{"compound": "AlN", "system": "Ag_Al center, charge 0, spin 1, about C1 symmetry, nucleus: Al with 4 N at 1.87 to 1.89 Å, 1.87 Å from the atom with the most spin, the higher in axial coupling's size of 2 such", "method": "DFT-HSE06", "remark": "the isotropic part lacks core polarization", "smallest-magnitude principal value of the ²⁷Al hyperfine tensor [MHz]": -9.39, "intermediate-magnitude principal value of the ²⁷Al hyperfine tensor [MHz]": -10.8, "principal ²⁷Al hyperfine coupling of largest magnitude [MHz]": -11.0}